{"formula": "amorphous InZnO_x (In/Zn = 5/1)", "case": "In atom (bonded to 5 O; 3.87 Å from the defect) at an O vacancy (charge +2; the missing O was bonded to 3 In; nearest metals In at 1.9 Å, In at 2.1 Å, In at 3.0 Å, In at 3.6 Å and In at 3.7 Å)", "xc": "HSE06 on r2SCAN geometries", "remark": "such values missed their lab check, which had only other elements; a learned potential made the glass; includes a lasting rearrangement of the glass", "¹¹⁵In quadrupolar coupling constant C_Q [MHz]": -194}
{"formula": "reaction Mo(C6H6)2* + O* → Mo(cyclo[CCHCHCHCHCH])(C6H6)* + OH* on Mo(111)", "xc": "optB88-vdW//rev-vdW-DF2", "remark": "the same calculation in rev-vdW-DF2 missed its lab check", "transition-state energy relative to the separately adsorbed reactants [eV]": 0.91}
{"formula": "the gas-phase protolysis TaI5 + HN(CH3)2 → Ta(N(CH3)2)I4 + HI", "xc": "ωB97M-V//ωB97X-D3(BJ)", "remark": "this method missed its lab check on transition metals' reaction enthalpies", "reaction enthalpy ΔHr (298 K) [kJ/mol]": -22.9, "molar Gibbs energy change on reaction at 100 °C and a pressure of 1 bar [kJ/mol]": -20.4, "molar Gibbs energy change on reaction at 200 °C and a pressure of 1 bar [kJ/mol]": -19.8, "molar Gibbs energy change on reaction at 300 °C and a pressure of 1 bar [kJ/mol]": -19.4, "molar Gibbs energy change on reaction at 400 °C and a pressure of 1 bar [kJ/mol]": -19.0}
{"formula": "free-standing monolayer h-BN with a four-atom hole (one N and its three neighbours) whose 6 rim atoms are O-substituted, plus one adsorbed Hf atom", "xc": "RPBE on r2SCAN+rVV10 geometries", "remark": "not checked against measurements; assumes that the spin changes freely", "ΔE‡ for passage through the sheet, relative to the landing site [eV]": 0.62}
{"formula": "4H-SiC", "sg": "P63mc", "case": "C on Si's site next to vanadium (V, which isn't a vacancy) on Si's site, 4H polytype, charge 0, spin 1/2, on the quasi-cubic site of Si and the quasi-cubic site of Si, about C1 symmetry, nucleus: Si with 4 C at 1.87 to 1.89 Å, 3.15 Å from the atom with the most spin", "xc": "r2SCAN on HSE06 geometries", "spin-up minus spin-down electron count in the atom's Voronoi cell [electrons]": 0.010}
{"formula": "Ru", "sg": "P6_3/mmc", "case": "substitutional Ir", "xc": "PBEsol on r2SCAN geometries", "remark": "not checked against measurements", "Ir defect formation energy (reference: elemental bulk Ir) [eV]": -0.25}
{"formula": "orthorhombic Sb2Se3", "case": "As-on-Se substitution, substitutional on Wyckoff letter c (multiplicity 4), antimony coordination number 5, mean neighbour distance 3.00 Å", "xc": "HSE06", "remark": "an unsure finite-size correction; not checked against measurements", "(-1/+5) transition level above the valence band [eV]": 0.47, "(-1/+5) transition level below the conduction band [eV]": 0.98}
{"formula": "bare monoclinic HfO2(001)", "case": "Ti atom (bonded to 4 Cl, and to O of the surface) of intact adsorbed TiCl4, coverage 0.95 per nm²", "xc": "HSE06 ΔSCF on r2SCAN+rVV10 geometries", "remark": "its lab check passed, but had no case like this; the surface is metastable, as it has a lower form; its calibration, in a metal, may not carry over; at best metastable, as a reacted form is lower; less sure, as electrons probably drifted into a level that the hole pulls down; less sure for a transition metal in a compound", "Ti 2p3/2 binding energy (referenced to the vacuum level of the adsorbate-free surface, calibrated to one measured line) [eV]": 463.65}
{"formula": "amorphous InGaZnO_x (In/Ga/Zn molar ratio 3/2/1)", "case": "In atom (bonded to 6 O; 3.46 Å from the defect) at an O vacancy with two H 2.1 and 4.1 Å away (charge +2; as one H on metal and a hydroxyl; the missing O was bonded to 1 In and 2 Ga; the metals nearest to the vacant site are Ga at 2.4 Å, In at 2.5 Å, Ga at 2.6 Å, In at 3.2 Å and In at 3.3 Å)", "xc": "HSE06 on r2SCAN geometries", "remark": "such values missed their lab check, which had only other elements; a learned potential made the glass", "¹¹⁵In quadrupolar coupling constant C_Q [MHz]": -330}
{"formula": "alpha-GaN", "case": "P-on-N substitution adjacent to a P-on-N substitution, charge state +2, Cs symmetry", "xc": "RPBE at r2SCAN's lattice", "average distance between the defect P atom and 3 neighboring Ga atoms [Å]": 2.258}
{"formula": "low quartz (SiO2)", "case": "Hf-on-Si substitution adjacent to a C-on-O substitution, lowest-energy structure taken separately for each charge", "xc": "DD-r2SCAN", "remark": "the pair may not be bound; the supercell may bias an open shell's anisotropy; not checked against measurements", "algebraically smallest eigenvalue of Pij, the elastic dipole tensor, in the 0 charge state (positive if the crystal expands) [eV]": 0.1, "second-largest principal component of the elastic dipole tensor for charge state 0 (positive if the defect expands the lattice) [eV]": 6.4, "largest principal value of the elastic dipole tensor in charge state 0 (positive for lattice expansion) [eV]": 14.8}
{"formula": "silicon-rich a-SiN:H ([H] = 13 at.%, cell composition Si52N56H16)", "case": "reaction Si-Si + NH3 → Si-NH2 + H-Si of one molecule with one Si-Si bond, one site selected for a low-lying transition state, d(Si–Si) = 2.6 Å, attacked Si with 2 N and 2 Si neighbors, leaving Si with 1 N and 3 Si, ∠ at the latter = 109°, 112° and 126° from this bond", "xc": "r2SCAN+rVV10", "remark": "not checked against measurements; the glass is a bond-switching model", "pre-reactive complex energy relative to the separated reactants (free molecule and empty glass) [eV]": -0.60}
{"formula": "reaction Ti(N(CH3)2)2Cl2* → Ti(N(CH3)2)2Cl* + Cl* on Al-terminated Al3Ti(110) precovered with 8.6 C per nm²", "case": "surface cell area 1.4 nm²", "xc": "rev-vdW-DF2", "remark": "the layer has a lower arrangement that the search missed; the barrier may be too high, as the path starts above the reactants' lowest state; the surface itself rearranges; counts from the reactant's rearranged layer; may include a further rebuilding of the surface; the barrier may be too low, as DFT didn't follow the whole path", "Ti-Cl separation at the saddle point for the dissociating bond [Å]": 3.28, "magnitude of the TS imaginary frequency with the slab atoms held fixed [1/cm]": 18, "ΔZPE‡ (forward) [eV]": -0.03}
{"formula": "the reaction AlH2(acac)* → AlH(acac)* + H* on Co(0001)", "case": "acac: acetylacetonate", "xc": "r2SCAN+rVV10//rev-vdW-DF2", "remark": "the same calculation in rev-vdW-DF2 missed its lab check", "activation energy from the adsorbed reactant [eV]": 0.02, "ETS − E(gas-phase reactant) [eV]": -1.99}
{"formula": "Bi3SbTe6", "sg": "R-3m", "case": "Mg at an interstitial site, ordered alloy", "xc": "HSE06 + a hydrogenic model with r2SCAN's band mass", "remark": "a lower state may be missing; spin-orbit coupling matters here, and is left out; this method missed its lab check", "(+1/+2) double donor level above the valence band [eV]": 0.72, "(+1/+2) double donor level below the conduction band [eV]": 0.00, "(0/+1) donor level above the valence band [eV]": 0.72, "(0/+1) donor level below the conduction band [eV]": 0.00}
{"formula": "Sn5/H-Si(111), with one H on every top Si atom", "case": "lowest-lying isomer found, unreacted with the support", "xc": "r2SCAN+rVV10", "remark": "this method missed its lab check; the intact adatom is only metastable; rests on an intact structure that is metastable against reacting with the surface", "cluster binding energy per atom vs. separated adatoms on the surface (positive = bound) [eV]": 1.77, "energy to remove one atom from the cluster as an isolated adatom [eV]": 2.46}